Computed values

With r2SCAN+rVV10, we obtain for Si(100)-p(2×2) + 3.4 Cl/nm², adsorbed on the bare buckled-dimer surface (1.18 nm² cell) (remark: this method missed its lab check on level shifts) a modification-induced vacuum level shift, measured against the potential deep inside the slab of 0.44 eV.

With HSE06//r2SCAN+rVV10, we obtain for bare m-HfO$_2$(001) + 11.4 HF(ads)/nm² in a rearranged geometry (1.05 nm² cell) (remark: a rebuilt layer, which a real surface needn't reach) a modification-induced vacuum level shift, measured against the potential deep inside the slab of -1.04 eV.

Calculations on hydroxylated α-Al$_2$O$_3$(0001) with 15.3 × 10¹⁴ bridging OH cm⁻², after replacing 5.1 × 10¹⁴ OH cm⁻² by F (1.37 nm² cell) with r2SCAN+rVV10 yield a modification-induced vacuum level shift, measured against the potential deep inside the slab of 1.15 eV.

Calculations on a rearranged form of fluorinated rutile TiO2(110), with terminal F and bridging F, after replacing 0.9 O per nm² by 2 F each (1.15 nm² cell) with r2SCAN+rVV10 (remark: sensitive to the slab's thickness) yield a modification-induced vacuum level shift, measured against the potential deep inside the slab of 0.23 eV.